monoclinic hafnia, complex of tin on the hafnium site and sulfur on the oxygen site, lowest-energy structure taken separately for each charge by DFT-HSE06 (remark: not checked against measurements) -> formation enthalpy change ΔHf of the defect (q = -2, EF = E_VBM) at -1.5% hydrostatic volumetric strain 346 meV, formation enthalpy change ΔHf of the defect (q = -2, EF = E_VBM) at +1.5% hydrostatic volumetric strain -342 meV, change in defect formation energy at -2% biaxial strain in the (001) plane for charge state -2, with the Fermi level at the VBM 1115 meV, change in defect formation energy at +2% biaxial strain in the (001) plane for charge state -2, with the Fermi level at the VBM -1071 meV, formation energy relative to the unstrained crystal at -1% strain under [100] uniaxial stress, charge -2, Fermi energy at the valence band edge 151 meV, formation energy relative to the unstrained crystal at +1% strain under [100] uniaxial stress, charge -2, Fermi energy at the valence band edge -167 meV